At the GGA-PBEsol level, orthorhombic Al3 C4 Nb8 Ru1 [Imm2, No. 44] shows a density of states within about 0.4 eV of the Fermi level of 0.415 states/eV per atom.
According to GGA-PBEsol, $\mathrm{V_{Zn}}^{0}$ (site 2 of 2) in tetragonal Ag12 Al1 Zn3 [P4/mmm, No. 123] (supercell of 32 atoms) has a density of states within about 0.4 eV of the Fermi level of 0.291 states/eV per atom.
According to BEEF-vdW, rhombohedral In1 S2 Sb1 [R-3m, No. 166] has a density of states within about 0.4 eV of the Fermi level of 0.174 states/eV per atom.
At the r²SCAN level, Pb substituting for Al (8-fold site) in RhCo2NiAl4 [R-3m] (25% Pb) shows a density of states within about 0.4 eV of the Fermi level of 0.300 states/eV per atom, a spin polarisation near the Fermi level of 6.99 %, a net spin moment of the cell of 2.76 μB and a largest spin moment on one atom of 1.304 μB.
At the HSE level, monoclinic Pt2 Si4 Ti1 W1 [P2/m, No. 10] shows a density of states within about 0.4 eV of the Fermi level of 0.295 states/eV per atom.
At the r2SCAN+rVV10 level, $\mathrm{Bi_{Sn}}$ (next to 6 S) in trigonal Nb1 S3 Se1 Sn1 [P3m1, No. 156] (1/6 substitution) shows a density of states within about 0.4 eV of the Fermi level of 0.410 states/eV per atom.
At the LDA level, Te substituting for Se (site 2 of 2) in W3ReS4Se4 [Pmm2] (1 in 8) shows a density of states within about 0.4 eV of the Fermi level of 0.230 states/eV per atom, a net spin moment of the cell of 0.004 μB and a largest spin moment on one atom of 0.001 μB.
According to GGA-PBEsol, $\mathrm{V_{Ti}}^{0}$ in hexagonal Al3 Ti2 Zn1 [P6$_3$/mmc, No. 194] (supercell of 36 atoms) has a density of states within about 0.4 eV of the Fermi level of 0.639 states/eV per atom.
At the GGA-PBEsol level, tetragonal Ni4 P2 Y1 [P4$_2$/mnm, No. 136] shows a density of states within about 0.4 eV of the Fermi level of 0.706 states/eV per atom.
According to HSE, Ga substituting for As in BaTaRuAs2 [I-4m2] (1 in 10) has a density of states within about 0.4 eV of the Fermi level of 0.329 states/eV per atom.
At the r²SCAN level, $\mathrm{Pd_{Rh}}$ in cubic Ge1 Pt1 Rh1 [F-43m, No. 216] (1/8 substitution) shows a density of states within about 0.4 eV of the Fermi level of 0.308 states/eV per atom.
At the GAM level, monoclinic Co1 Nb4 Ru5 [C2/m, No. 12] shows a density of states within about 0.4 eV of the Fermi level of 0.705 states/eV per atom.